Simulation summary

When strontium hafnate (space group Pnma, No. 62) (partner: Al(001)) is calculated with r²SCAN+rVV10, the interfacial adhesion work W$_{adh}$ with Al(001) at the r²SCAN+rVV10 level is 1.28 J m⁻² and the r2SCAN+rVV10 wetting ratio with Al(001) is 0.52. When Ga$_3$Zr (space group I4/mmm, No. 139) (partner: Al(001)) is calculated with r²SCAN+rVV10, the interfacial adhesion work W$_{adh}$ with Al(001) at the r²SCAN+rVV10 level is 3.26 J m⁻². When ZrNbAl6 (space group Cmmm) is calculated with r²SCAN+rVV10, the interfacial adhesion work W$_{adh}$ with Al(001) at the r²SCAN+rVV10 level is 3.76 J m⁻². We ran r²SCAN+rVV10 on WTa$_3$CN$_3$ (space group Pmm2, No. 25) (partner: Al(001)) and found that its interfacial adhesion work W$_{adh}$ with Al(001) at the r²SCAN+rVV10 level is 5.47 J m⁻². When Zr2TaNb2Al15 (space group I4/mmm) is calculated with r²SCAN+rVV10, the interfacial adhesion work W$_{adh}$ with Al(001) at the r²SCAN+rVV10 level is 3.71 J m⁻².